{"formula": "Mg2TiGeO6", "sg": "Amm2", "case": "2 + 2 superlattice", "xc": "DFT-PBEsol", "me* [m_0]": 1.30}
{"formula": "Pd3CuAgSb", "sg": "Pmma, No. 51", "case": "(2+2) SL", "xc": "PET-MAD-S 1.6 (machine-learned potential)", "volume per atom [Å^3/atom]": 15.9}